DFT results

1. YMnO$_{3}$ (P2$_{1}$/c, monoclinic): r²SCAN+U mean atoms-in-molecules (AIM) basin volume for Y 12.9 Å3, mean atoms-in-molecules (AIM) basin volume for Mn 9.0 Å3, mean atoms-in-molecules (AIM) basin volume for O 13.8 Å3
2. Y$_{3}$AsSe$_{6}$ (Cmc2$_{1}$, orthorhombic): r²SCAN+rVV10 mean atoms-in-molecules (AIM) basin volume for Y 15.4 Å3, mean atoms-in-molecules (AIM) basin volume for As 20.8 Å3, mean atoms-in-molecules (AIM) basin volume for Se 32.2 Å3
3. CaAgCl3 (C2/m): r²SCAN+rVV10 mean atoms-in-molecules (AIM) basin volume for Ag 21.4 Å3, mean atoms-in-molecules (AIM) basin volume for Ca 13.1 Å3, mean atoms-in-molecules (AIM) basin volume for Cl 31.3 Å3
4. Ca$_{8}$Bi$_{5}$P (I$\bar{4}$, tetragonal): r²SCAN+rVV10 mean atoms-in-molecules (AIM) basin volume for Ca 15.5 Å3, mean atoms-in-molecules (AIM) basin volume for Bi 51.2 Å3, mean atoms-in-molecules (AIM) basin volume for P 41.4 Å3
5. Ca2Ag17 (R-3m): r2SCAN meta-GGA mean atoms-in-molecules (AIM) basin volume for Ca 15.6 Å3, mean atoms-in-molecules (AIM) basin volume for Ag 20.0 Å3
6. SrLuSi$_{4}$N$_{7}$ (P6$_{3}$mc, hexagonal): r2SCAN meta-GGA mean atoms-in-molecules (AIM) basin volume for Sr 17.0 Å3, mean atoms-in-molecules (AIM) basin volume for Lu 11.5 Å3, mean atoms-in-molecules (AIM) basin volume for Si 3.3 Å3, mean atoms-in-molecules (AIM) basin volume for N 15.5 Å3
7. La8Al3Ge9 (C2/m): r2SCAN meta-GGA mean atoms-in-molecules (AIM) basin volume for La 24.0 Å3, mean atoms-in-molecules (AIM) basin volume for Al 19.3 Å3, mean atoms-in-molecules (AIM) basin volume for Ge 27.3 Å3
8. ScRu$_{3}$Al$_{2}$ (Cmmm, orthorhombic): r2SCAN meta-GGA mean atoms-in-molecules (AIM) basin volume for Sc 9.3 Å3, mean atoms-in-molecules (AIM) basin volume for Ru 21.5 Å3, mean atoms-in-molecules (AIM) basin volume for Al 6.0 Å3